Computed values

Compound; Space group; Case; Method; Remark; Result; experimental value
CuAsO4(110) slab; I41md; 6.7 Å film; r2SCAN meta-GGA; -; conduction band minimum below the vacuum level 7.5 eV; -
Rh3Co4; R3m; -; r2SCAN meta-GGA; doubtful; atomic volume 12 Å³/atom; -
CdIn2Se4; I41/amd; Zn substituting for In, 1 in 8; r2SCAN meta-GGA; -; "calculated largest energy gap near the Fermi level 0.780 eV; calculated energy separation between the highest filled and lowest empty states 0.000 eV"; undoped CdIn2Se4 (α, P-42m): band gap 1.55 eV (indirect, photoconductivity)
YFeSi; P4/nmm; neutral vacant yttrium site, 24-atom cell; r2SCAN+rVV10; -; mean density of states in a window of roughly ±0.4 eV centred on EF 0.748 states/eV per atom; -
Sn2Ge5Se5Te2; Imm2; -; PET-MAD-S 1.6 (machine-learned potential); -; atomic volume 26 Å³/atom; -
TaCo3(0001) slab; P63/mmc; 10.3 Å film; PET-OMat-S (machine-learned potential); -; surface energy σ 2.4 J m⁻²; -
Ru2Al3; I4/mmm; arsenic atom occupying an aluminum lattice site (next to 6 Al and 8 Ru), 3.7% As; r2SCAN meta-GGA; -; mean density of states in a window of roughly ±0.4 eV centred on EF 0.252 states/eV per atom; -
orthorhombic perovskite YGaO3(001) slab; -; 7.9 Å film; r2SCAN meta-GGA; -; conduction band minimum below the vacuum level 3.0 eV; -
BaMgAu2Ga(100) slab; I-4m2; 8.9 Å film; BEEF-vdW; -; workfunction 3.4 eV; -
RuRh2Pt(100) slab; I-4m2; 3.8 Å film; r2SCAN+SOC; -; surface energy σ 2.6 J m⁻²; -
Hg2SnSiAs4; I-4; (100) surface, 9.0 Å film; HISS; -; ionization energy 5.4 eV; -
HfMn8Al3; P3m1; -; r2SCAN+rVV10; doubtful; "mean density of states in a window of roughly ±0.4 eV centred on EF 0.770 states/eV per atom; spin polarization ratio near the Fermi energy -38.01 %; maximum site-projected spin moment 3.168 μB"; -
ZrMnPt2; P4/mmm; neutral platinum-on-zirconium antisite, 32-atom cell, from the pure elements; DFT (PBEsol); -; ΔEf 2.0 eV; -
Co2PdNi; P-6m2; -; DFT (PBEsol); -; calculated band gap 0.0 eV; -
HfTiS4; C2/m; sheet, 3 layers; HSE06+D3; -; "average nearest-neighbor distance ⟨dNN⟩ 2.443 angstrom; vertical distance between the top and bottom atoms 14.86 angstrom; avg. interlayer spacing 5.994 angstrom"; -
PdZn3(100) slab; I4/mmm; 5.7 Å film; DFT (PBEsol); -; "average nearest-neighbor distance ⟨dNN⟩ 2.624 angstrom; geometric slab thickness excluding atomic radii 4.056 angstrom; minimum distance between any two atoms 2.550 angstrom"; -
scheelite-type SrMoO4; I41/a; scandium atom occupying a molybdenum lattice site, 1 in 4; r2SCAN meta-GGA; -; "M_tot per cell 3 μB; maximum site-projected spin moment 0.576 μB"; -
Ta4Al2CN; P-3m1; oxygen atom occupying a nitrogen lattice site, 1 in 4; DFT-LDA; doubtful: it includes the strain energy of another functional's geometry; substitution energy -0.5 eV; -
YMnAu4; -; (110) film, about 8 Å thick, with Cu for the outermost Au; r2SCAN meta-GGA; -; total magnetic moment per atom 0.7 μ_B/atom; -
WCoPt; Imm2; -; DFT (PBEsol); -; E_form -0.2 eV atom⁻¹; -
Mg3Cd3S5Se; Pm; neutral cadmium-on-magnesium antisite (site 2 of 3), 24-atom cell, from the pure elements; HSE06 hybrid DFT; doubtful: it includes the strain energy of another functional's geometry; ΔEf 1.6 eV; -
Ba2Cu2S3O; Fmmm; -; SevenNet-0 (machine-learned potential); -; incompressibility 51 GPa; -
BaAlSiF; P4/nmm; (100) surface, 12.6 Å film; SCAN+rVV10; doubtful: the gap is so narrow that the bands may be crossed or inverted; calculated direct gap Eg,dir 0.040 eV; -
CeCuAl; P-62m; -; rMS-RPBEl; doubtful; E_form -0.3 eV atom⁻¹; -